Simulation summary

Task: estimate the BEEF-vdW on rev-vdW-DF2 geometries result for an ordered monolayer of the carboxylic acid C5H10O2 (R-COOH → RCOO* + ½ H2, R = butyl) on bare Co(0001) (3.81 molecules per nm², 1 per cell) (remark: this kind of calculation missed its lab check; such changes were mostly too negative).
Answer: work function change upon coating -1.24 eV

Q: What does r2SCAN+rVV10 on rev-vdW-DF2 geometries give for an ordered monolayer of the alkyne C6H10 (R-C≡CH → RCC* + ½ H2, R = butyl) on pristine (111) facet of Cu (3.64 molecules per nm², 1 per cell) (remark: this kind of calculation missed its lab check; such changes were mostly too negative)?
A: The work function change upon coating is -1.85 eV.

Task: estimate the r2SCAN+rVV10 on rev-vdW-DF2 geometries result for an ordered monolayer of the carboxylic acid C13H10O2 (R-COOH → RCOO* + H*, R = biphenyl-4-yl, H* on a surface anion) on bare (101) surface of anatase TiO₂ (3.45 molecules per nm², 2 per cell) (remark: this kind of calculation missed its lab check; such changes were mostly too negative; protons moved, so the layer isn't quite the equation's product).
Answer: vacuum level shift ΔE_vac on coating, excluding band bending -1.81 eV

Q: What does r2SCAN+rVV10 on rev-vdW-DF2 geometries give for an ordered monolayer of the phosphonic acid C8H19O3P (R-PO(OH)2 → RPO3H* + ½ H2, R = octyl) on pristine (0001) facet of Ru (4.54 molecules per nm², 2 per cell) (remark: this kind of calculation missed its lab check; such changes were mostly too negative)?
A: The work function change upon coating is -2.68 eV.

Q: What does optB88-vdW on rev-vdW-DF2 geometries give for an ordered monolayer of the thiol C18H38S (R-SH → RS* + H*, R = octadecyl, H* on a surface anion) on uncoated AlN(10-10) substrate (4.32 molecules per nm², 2 per cell) (remark: this kind of calculation missed its lab check; such changes were mostly too negative)?
A: The vacuum level shift ΔE_vac on coating, excluding band bending is -0.48 eV.

Q: What does BEEF-vdW on rev-vdW-DF2 geometries give for an ordered monolayer of the amine C4H11N (R-NH2 → RNH2*, R = butyl) on bare monoclinic WO3(001) (1.84 molecules per nm², 1 per cell) (remark: this kind of calculation missed its lab check; such changes were mostly too negative)?
A: The vacuum level shift ΔE_vac on coating, excluding band bending is -1.31 eV.

Task: estimate the rev-vdW-DF2 result for an ordered monolayer of the thiol C18H38S (R-SH → RS* + H*, R = octadecyl, H* on a surface anion) on pristine m-HfO₂(-111) (4.58 molecules per nm², 2 per cell) (remark: this kind of calculation missed its lab check; such changes were mostly too negative; protons moved, so the layer isn't quite the equation's product).
Answer: vacuum level shift ΔE_vac on coating, excluding band bending -0.67 eV

Q: What does BEEF-vdW on rev-vdW-DF2 geometries give for an ordered monolayer of the thiol C11H24S (R-SH → RS* + ½ H2, R = undecyl) on pristine (110) facet of W (4.04 molecules per nm², 2 per cell) (remark: this kind of calculation missed its lab check; such changes were mostly too negative)?
A: The work function change upon coating is -1.92 eV.

Task: estimate the optB88-vdW on rev-vdW-DF2 geometries result for an ordered monolayer of the silanetriol C12H28O3Si (O-H* + R-Si(OH)3 → O-Si(OH)2R* + H2O, R = dodecyl) on (0001) face of beta-Si₃N₄ covered with 6.0 OH and 6.0 NH per nm² (2 molecules per nm², 1 per cell) (remark: this kind of calculation missed its lab check; such changes were mostly too negative; the silanes aren't cross-linked).
Answer: vacuum level shift ΔE_vac on coating, excluding band bending -1.42 eV

Q: What does r2SCAN+rVV10 on rev-vdW-DF2 geometries give for an ordered monolayer of the thiol C2H6S (R-SH → RS* + H*, R = ethyl, H* on a surface anion) on bare α-Al2O3(0001) (2.56 molecules per nm², 1 per cell) (remark: this kind of calculation missed its lab check; such changes were mostly too negative)?
A: The vacuum level shift ΔE_vac on coating, excluding band bending is 1.39 eV.

Q: What does r2SCAN+rVV10 on rev-vdW-DF2 geometries give for an ordered monolayer of the phosphonic acid C4H11O3P (R-PO(OH)2 → RPO3H* + ½ H2, R = butyl) on pristine (111) facet of Au (4.58 molecules per nm², 1 per cell) (remark: this kind of calculation missed its lab check; such changes were mostly too negative; without the herringbone reconstruction)?
A: The work function change upon coating is -1.04 eV.

Task: estimate the optB88-vdW on rev-vdW-DF2 geometries result for an ordered monolayer of the sulfonic acid C18H38O3S (R-SO3H → RSO3* + ½ H2, R = octadecyl) on bare Mo(110) (3.58 molecules per nm², 1 per cell) (remark: this kind of calculation missed its lab check; such changes were mostly too negative; noisy by about 0.05 eV).
Answer: work function change upon coating -2.68 eV